Simulation summary

When a neutral vanadium-site vacancy in NbO₄V (C2/c, monoclinic) (24-atom supercell) is calculated with HISS, the computed width of the largest electronic gap close to EF is 3.663 eV, the computed energy gap between occupied and unoccupied states is 3.663 eV, the total spin moment per cell is 3 Bohr magnetons and the largest on-site spin moment is 0.853 Bohr magnetons.
When the (100) surface of stannite Cu2CdGeSe4 (I-42m) (5.7 Å film) is calculated with DFT (PBEsol), the CBM depth below vacuum is 4.46 eV.